DFT results

Compound, Case, Method, Remark, Result
amorphous Al2O3 with 7.2×10¹⁴ OH/cm², "reaction O-H* + Hf(NMe2)4 → O-Hf(NMe2)3* + HNMe2 (Hf(NMe2)4 = tetrakis(dimethylamido)hafnium) at a full inhibitor layer of acetic acid (bound by AcOH + OH* → C2H3O2* + H2O; 5.4 per nm²), 1.11 nm² cell, gas at 10 Pa", transition-state theory on rev-vdW-DF2//r²SCAN+rVV10, not checked against measurements; one patch of a glass that a learned potential made; the reference layer relaxed to a lower form; the slab has a lower form; with estimated vibrations, "Arrhenius activation energy referenced to the adsorbed state at 250 °C 2.11 eV; log10 of the surface reaction rate constant relative to the adsorbed state, k in s⁻¹, T = 250 °C -7.2; log10 of the reactive uptake coefficient at 250 °C -22.8"
bare platinum(111), "reaction [C5H14NSi]* + HfCl4 → Cl* + [C5H14NSi]HfCl3* at a full inhibitor layer of (dimethylamino)trimethylsilane (bound by SiMe3(NMe2) → SiC5H14N* + ½ H2; 1.8 per nm²), 1.67 nm² cell, gas at 10 Pa", transition-state theory on rev-vdW-DF2//r²SCAN+rVV10, "not checked against measurements; from a constrained structure, not a true saddle; the top may be a constrained point on the way into the layer; with estimated vibrations", "Arrhenius activation energy referenced to the adsorbed state at 250 °C 0.36 eV; log10 of the surface reaction rate constant relative to the adsorbed state, k in s⁻¹, T = 250 °C 8.6; log10(k_−1/s⁻¹) for the reverse step at 250 °C 6.1; base-10 logarithm of the per-site forward rate in s⁻¹ at 250 °C, assuming no reverse reaction -1.0"
amorphous Si3N4 with 4.3×10¹⁴ cm⁻² NH2 and 4.3×10¹⁴ cm⁻² NH, "reaction N-H* + Ru(tmm)(CO)3 → N-Ru(CO)3(tmm·H)* (Ru(tmm)(CO)3 = tricarbonyl(trimethylenemethane)ruthenium) at a full inhibitor layer of hexafluoroacetylacetone (enol) (bound by Hhfac + NH2* → C5HO2F6* + NH3; 1.7 per nm²), less one molecule per cell,, 1.16 nm² cell, gas at 10 Pa", transition-state theory on rev-vdW-DF2//r²SCAN+rVV10, not checked against measurements; its edge-sharing tetrahedra may be unusually reactive; one patch of a glass that a learned potential made; the slab has a lower form; with estimated vibrations, "Arrhenius activation energy referenced to the adsorbed state at 250 °C 1.03 eV; log10 of the surface reaction rate constant relative to the adsorbed state, k in s⁻¹, T = 250 °C 3.0; log10(k_−1/s⁻¹) for the reverse step at 250 °C 6.0; base-10 logarithm of the per-site forward rate in s⁻¹ at 250 °C, assuming no reverse reaction -5.1"
"native oxide of molybdenum, modeled as amorphous MoO3 with 4.1 OH per nm²", "reaction O-H* + Hf(NMe2)4 → O-Hf(NMe2)3* + HNMe2 (Hf(NMe2)4 = tetrakis(dimethylamido)hafnium) at a full inhibitor layer of ethanol (bound by EtOH + OH* → C2H5O* + H2O; 3.4 per nm²), less one molecule per cell,, 1.46 nm² cell, gas at 10 Pa", transition-state theory on r²SCAN+rVV10, "not checked against measurements; a structure isn't fully relaxed; from a constrained structure, not a true saddle; may be too low, as electrons probably enter the slab's coarsely sampled conduction band; one patch of a glass that a learned potential made; the true top may be higher; with estimated vibrations", "Arrhenius activation energy referenced to the adsorbed state at 250 °C 0.14 eV; base-10 logarithm of the Arrhenius A factor for reaction from the adsorbed precursor state in s⁻¹ at 250 °C 13.1; log10 of the surface reaction rate constant relative to the adsorbed state, k in s⁻¹, T = 250 °C 11.8; log10(k_−1/s⁻¹) for the reverse step at 250 °C 6.0; log10 of the reactive uptake coefficient at 250 °C 0.0"